Computed values

1. MgZnO2 (space group P4/mmm): HSE06 (remark: doubtful: it includes the strain energy of another functional's geometry) ΔH_mix relative to ZnO (Fm-3m) and MgO (Fm-3m) -4.284 meV per atom
2. cubic ordered Mg0.125Zn0.875O (space group Fm-3m): optB88-vdW (remark: doubtful: it includes the strain energy of another functional's geometry) ΔH_mix relative to ZnO (Fm-3m) and MgO (Fm-3m) -1.029 meV per atom